LDA run on trigonal ZnIr3Sc2 (space group No. 164) finished: volume = 15 A^3/atom
HSE06 run on W2Ge (space group P-3m1) finished: volume = 16 A^3/atom
EAM (force field) run on beta-nickel monoaluminide, +2% strain applied along the [110] axis (remark: without LO-TO splitting) finished: highest Γ-point phonon frequency = 329 1/cm
HSE06 run on monoclinic Ge2BiGaTe5 (space group No. 8), fixed Ge2BiSbTe5 cell finished: computed direct band gap = 0.897 eV
rev-vdW-DF2 run on monoclinic GaAlW2S8 (space group No. 8) finished: formation energy from the elements = -0.7 eV per atom
HSE06 run on tetragonal Pt2BaAs (space group No. 122), -2% strain applied along the [110] axis (remark: doubtful) finished: electronic DOS in a window of about ±0.2 eV centered on the Fermi energy = 0.207 states/eV per atom
TM run on Ba2AuCu (space group R3m), -1.2% uniaxial strain along [1-100] finished: electronic DOS in a window of about ±0.2 eV centered on the Fermi energy = 0.708 states/eV per atom, mean Fermi speed = 3.354 10⁵ m/s
DD-RSH-CAM run on monoclinic AuAsO2 (space group No. 11), (001) in-plane biaxial strain of +0.8% finished: computed E_gap = 2.8 eV